## Li₃Cu₂Al₅S₁₀ [Pna2₁]
DD-RSH-CAM with spin-orbit coupling results
calculated excess of the least direct gap over the band gap by DD-RSH-CAM: 0.00 eV

## Sr₃MgCdAs₂Se₂ [P6₃mc]
DD-RSH-CAM with spin-orbit coupling results
calculated excess of the least direct gap over the band gap by DD-RSH-CAM: 0.04 eV

## Cs₂Cd₃S₄ [Pnma]
DD-RSH-CAM with spin-orbit coupling results
calculated excess of the least direct gap over the band gap by DD-RSH-CAM: 0.00 eV

## NaTl₂Ba(BO₃)₃ [R3]
DD-RSH-CAM with spin-orbit coupling results
calculated excess of the least direct gap over the band gap by DD-RSH-CAM: 0.11 eV

## Al₄Si₃P₈ [P3m1]
DD-RSH-CAM results
calculated excess of the least direct gap over the band gap by DD-RSH-CAM: 0.08 eV

## Si₂P₂H₇ [P1̄]
DD-RSH-CAM results
calculated excess of the least direct gap over the band gap by DD-RSH-CAM: 0.41 eV

## Al₂Si₂O₇ [Pnma]
DD-RSH-CAM results
calculated excess of the least direct gap over the band gap by DD-RSH-CAM: 0.00 eV

## GaIrO₃ [R3̄]
DD-RSH-CAM with spin-orbit coupling results
calculated excess of the least direct gap over the band gap by DD-RSH-CAM: 0.14 eV

## SrSnF₆ [R3̄]
DD-RSH-CAM with spin-orbit coupling results
calculated excess of the least direct gap over the band gap by DD-RSH-CAM: 0.04 eV

## rhombohedral BiAlO₃
DD-RSH-CAM with spin-orbit coupling results
calculated excess of the least direct gap over the band gap by DD-RSH-CAM: 0.00 eV

## HgZn₆O₇ [C2]
DD-RSH-CAM with spin-orbit coupling results
calculated excess of the least direct gap over the band gap by DD-RSH-CAM: 0.06 eV

## MgGa₂GeN₄ [Pmn2₁]
DD-RSH-CAM with spin-orbit coupling results
calculated excess of the least direct gap over the band gap by DD-RSH-CAM: 0.00 eV

## Zn5O4F2 [Pnnm]
DD-RSH-CAM with spin-orbit coupling results
calculated excess of the least direct gap over the band gap by DD-RSH-CAM: 0.00 eV

## CsAgZrSeS2 [P21/m]
DD-RSH-CAM with spin-orbit coupling results
calculated excess of the least direct gap over the band gap by DD-RSH-CAM: 0.09 eV

## B₁₀O₉N₄ [Amm2]
DD-RSH-CAM results
calculated excess of the least direct gap over the band gap by DD-RSH-CAM: 0.00 eV

## BaSrMg₄N₄ [P3̄m1]
DD-RSH-CAM with spin-orbit coupling results
calculated excess of the least direct gap over the band gap by DD-RSH-CAM: 0.22 eV